{"compound": "amorphous InGaZnO4 cooled from the melt at 3 K/ps", "system": "O atom (bonded to 2 In, 1 Ga and 1 Zn; 3.73 Å from the defect) at an O vacancy (charge 0; the missing O was bonded to 1 In, 1 Ga and 1 Zn; nearest metals In at 1.7 Å, Zn at 2.0 Å, Ga at 2.1 Å, Zn at 2.8 Å and Ga at 3.1 Å)", "method": "r²SCAN", "remark": "not checked against measurements; a learned potential made the glass; it may ionize in a larger cell; with the core hole its sign may differ", "initial-state O 1s core-level binding energy shift relative to the O average in the defect-free film [eV]": 0.35, "O 1s binding energy shift in the initial-state approximation, relative to the same atom without the defect [eV]": -0.03}
{"compound": "amorphous mixed oxide of indium, gallium and zinc in the atomic proportions 3:1:1", "system": "O atom (bonded to 4 In; 3.47 Å from the defect) at an O vacancy (charge 0; the missing O was bonded to 2 In and 1 Ga; nearest metals Ga at 1.6 Å, In at 1.9 Å, In at 2.6 Å, In at 3.5 Å and In at 3.7 Å)", "method": "r²SCAN", "remark": "not checked against measurements; a learned potential made the glass; it may ionize in a larger cell; with the core hole its sign may differ", "initial-state O 1s core-level binding energy shift relative to the O average in the defect-free film [eV]": -0.20, "O 1s binding energy shift in the initial-state approximation, relative to the same atom without the defect [eV]": 0.05}
{"compound": "amorphous In-Ga-Zn oxide (In:Ga:Zn = 3:1:2)", "system": "O atom (bonded to 1 In, 1 Ga and 1 Zn; 1.62 Å from the defect) at an O vacancy holding two H (charge +2; as one H on metal and a hydroxyl; the missing O was bonded to 2 In, 1 Ga and 1 Zn; nearest metals In at 2.0 Å, In at 2.2 Å, Ga at 2.2 Å, Zn at 2.9 Å and Ga at 3.4 Å)", "method": "r²SCAN", "remark": "not checked against measurements; a learned potential made the glass; without the cell's charged background, about 0.2 eV higher per unit of positive charge; with the core hole its sign may differ", "initial-state O 1s core-level binding energy shift relative to the O average in the defect-free film [eV]": 0.64, "O 1s binding energy shift in the initial-state approximation, relative to the same atom without the defect [eV]": 0.69}
{"compound": "amorphous mixed oxide of indium, gallium and zinc in the atomic proportions 2:1:1", "system": "O atom (bonded to 3 In and 1 Zn; 3.19 Å from the defect) at an O vacancy holding one H (charge -1; as H on metal; the missing O was bonded to 1 Ga and 2 Zn; nearest metals Zn at 1.6 Å, Ga at 1.6 Å, Zn at 2.2 Å, Zn at 2.6 Å and In at 3.3 Å)", "method": "r²SCAN", "remark": "not checked against measurements; a learned potential made the glass; the structure isn't a minimum in HSE06; it may ionize in a larger cell; metals trap two of the electrons, and in HSE06 such forms are almost never as stable as charge +1; without the cell's charged background, about 0.2 eV higher per unit of positive charge; with the core hole its sign may differ", "initial-state O 1s core-level binding energy shift relative to the O average in the defect-free film [eV]": -0.64, "O 1s binding energy shift in the initial-state approximation, relative to the same atom without the defect [eV]": -0.39}
{"compound": "amorphous indium-gallium oxide (1:1 In:Ga)", "system": "O atom (bonded to 2 In and 1 Ga; 2.56 Å from the defect) at interstitial H (charge -1; as H on metal; nearest metals Ga at 1.6 Å, Ga at 2.0 Å, Ga at 2.8 Å, In at 3.2 Å and In at 3.2 Å)", "method": "r²SCAN", "remark": "not checked against measurements; a learned potential made the glass; usually not the lowest form at this charge; without the cell's charged background, about 0.2 eV higher per unit of positive charge; with the core hole its sign may differ", "initial-state O 1s core-level binding energy shift relative to the O average in the defect-free film [eV]": -0.25, "O 1s binding energy shift in the initial-state approximation, relative to the same atom without the defect [eV]": -0.10}
{"compound": "amorphous indium-gallium oxide (3:1 In:Ga)", "system": "O atom (bonded to 2 In and 1 Ga; 3.21 Å from the defect) at an O vacancy (charge +2; the missing O was bonded to 3 In and 1 Ga; nearest metals In at 2.4 Å, In at 2.4 Å, In at 2.7 Å, Ga at 3.0 Å and Ga at 3.5 Å)", "method": "r²SCAN", "remark": "not checked against measurements; a learned potential made the glass; includes a lasting rearrangement of the glass; without the cell's charged background, about 0.2 eV higher per unit of positive charge; with the core hole its sign may differ", "initial-state O 1s core-level binding energy shift relative to the O average in the defect-free film [eV]": -0.03, "O 1s binding energy shift in the initial-state approximation, relative to the same atom without the defect [eV]": 0.14}
{"compound": "amorphous mixed oxide of indium, gallium and zinc in the atomic proportions 1:3:6", "system": "O atom (bonded to 2 Ga and 2 Zn; 2.79 Å from the defect) at interstitial H (charge -1; as H on metal; nearest metals Zn at 1.6 Å, Ga at 2.4 Å, Zn at 2.8 Å, Zn at 2.9 Å and Zn at 3.0 Å)", "method": "r²SCAN", "remark": "not checked against measurements; a learned potential made the glass; usually not the lowest form at this charge; without the cell's charged background, about 0.2 eV higher per unit of positive charge; with the core hole its sign may differ", "initial-state O 1s core-level binding energy shift relative to the O average in the defect-free film [eV]": 0.50, "O 1s binding energy shift in the initial-state approximation, relative to the same atom without the defect [eV]": 0.02}
{"compound": "amorphous indium-zinc oxide (1:3 In:Zn)", "system": "O atom (bonded to 1 In and 3 Zn; 2.80 Å from the defect) at interstitial H (charge -1; as H on metal; nearest metals In at 2.0 Å, In at 2.1 Å, Zn at 2.4 Å, Zn at 2.6 Å and Zn at 2.7 Å)", "method": "r²SCAN", "remark": "not checked against measurements; a learned potential made the glass; usually not the lowest form at this charge; without the cell's charged background, about 0.2 eV higher per unit of positive charge; with the core hole its sign may differ", "initial-state O 1s core-level binding energy shift relative to the O average in the defect-free film [eV]": 0.35, "O 1s binding energy shift in the initial-state approximation, relative to the same atom without the defect [eV]": -0.19}
{"compound": "amorphous indium-zinc oxide (1:1 In:Zn)", "system": "O atom (bonded to 4 Zn; 2.94 Å from the defect) at an O vacancy (charge +2; the missing O was bonded to 2 In and 1 Zn; nearest metals In at 2.0 Å, In at 2.1 Å, Zn at 2.8 Å, Zn at 3.3 Å and Zn at 3.5 Å)", "method": "r²SCAN", "remark": "not checked against measurements; a learned potential made the glass; without the cell's charged background, about 0.2 eV higher per unit of positive charge; with the core hole its sign may differ", "initial-state O 1s core-level binding energy shift relative to the O average in the defect-free film [eV]": 0.49, "O 1s binding energy shift in the initial-state approximation, relative to the same atom without the defect [eV]": 0.11}
{"compound": "amorphous mixed oxide of indium, gallium and zinc in the atomic proportions 1:1:2", "system": "O atom (bonded to 1 In, 1 Ga and 1 Zn; 3.29 Å from the defect) at an O vacancy (charge +2; the missing O was bonded to 1 Ga and 2 Zn; nearest metals Zn at 1.9 Å, Zn at 2.1 Å, Ga at 2.6 Å, Ga at 3.1 Å and Zn at 3.2 Å)", "method": "r²SCAN", "remark": "not checked against measurements; a learned potential made the glass; without the cell's charged background, about 0.2 eV higher per unit of positive charge; with the core hole its sign may differ", "initial-state O 1s core-level binding energy shift relative to the O average in the defect-free film [eV]": 0.20, "O 1s binding energy shift in the initial-state approximation, relative to the same atom without the defect [eV]": 0.24}
{"compound": "amorphous mixed oxide of indium, gallium and zinc in the atomic proportions 1:3:2", "system": "O atom (bonded to 1 In, 1 Ga and 2 Zn; 3.19 Å from the defect) at interstitial H (charge +1; as a hydroxyl; nearest metals Zn at 2.4 Å, In at 2.5 Å, In at 2.8 Å, Ga at 2.9 Å and Zn at 2.9 Å)", "method": "r²SCAN", "remark": "not checked against measurements; a learned potential made the glass; without the cell's charged background, about 0.2 eV higher per unit of positive charge; with the core hole its sign may differ", "initial-state O 1s core-level binding energy shift relative to the O average in the defect-free film [eV]": 0.12, "O 1s binding energy shift in the initial-state approximation, relative to the same atom without the defect [eV]": 0.04}
{"compound": "amorphous mixed oxide of indium, gallium and zinc in the atomic proportions 2:1:2", "system": "O atom (bonded to 2 In and 2 Zn; 3.11 Å from the defect) at an O vacancy (charge 0; the missing O was bonded to 2 In and 2 Zn; nearest metals Zn at 1.8 Å, In at 1.9 Å, Zn at 2.2 Å, In at 2.5 Å and In at 2.9 Å)", "method": "r²SCAN", "remark": "not checked against measurements; a learned potential made the glass; it may ionize in a larger cell; with the core hole its sign may differ", "initial-state O 1s core-level binding energy shift relative to the O average in the defect-free film [eV]": 0.38, "O 1s binding energy shift in the initial-state approximation, relative to the same atom without the defect [eV]": 0.24}